Computed values

Formula	Case	Theory	Wiberg bond order (WBO) of the silicon–nitrogen bond to the leaving group	Intrinsic atomic orbital partial charge on the central silicon atom [e]	Leaving N atom charge (IAO) [e]
the second transition state in the aqueous cleavage of the Si-N bond of SiF3-NHSiH3 (a cluster model of silicon nitride) by HF2⁻	3 further explicit waters, etchant at 1 mol/L, associative path; at this point: H transfer	ωB97M-V/SMD//B3LYP-D4	0.62	2.03	-1.07